First-principles data

compound & space group & system & expt. & theory & remark & magnetic moment [μB/atom] \\
\hline
Tl2VCS & P-6m2 & (11-20) surface, 3.4 Å film & - & DFT (LDA) & doubtful & 0.2 \\
intermetallic CoFe & No. 65 & - & CoFe (phase not stated): saturation moment per atom 2.4 μB (293 K) & DFT (LDA) & - & 2.2 \\
face-centered cubic Ni (111) surface & - & 10.0 Å slab & - & WC & - & 0.7 \\
CoC$_{2}$N$_{2}$S$_{2}$ & No. 12 & - & - & DFT (LDA) & - & 0.1 \\
iron gallium nitride (Fe$_{2}$GaN) & No. 4 & (100) surface plane, 12.2 Å slab & - & DFT-PBE & doubtful & 0.5 \\
MnS & Fm-3m & (110) surface, 8.5 Å film & - & DFT-PBEsol & - & 1.9 \\
beta-FeB (001) surface & - & 6.0 Å slab & - & DFT-PBEsol & - & 0.9 \\
intermetallic CoCu$_{2}$ (001) surface & No. 139 & 5.5 Å slab & - & DFT-PBEsol & - & 0.6 \\
MnAu2 & I4/mmm & (001) surface, 8.7 Å film & - & DFT-PBE & - & 1.5 \\
sodium manganese hydride (NaMnH$_{4}$) & No. 65 & (010) surface plane, 10.2 Å slab & - & DFT-PBE & - & 0.5 \\
rutile CoF$_{2}$ & - & - & - & DFT-PBEsol & - & 1.0 \\
L12 Fe3Ga & Pm-3m & - & - & DFT-PBEsol & - & 1.7 \\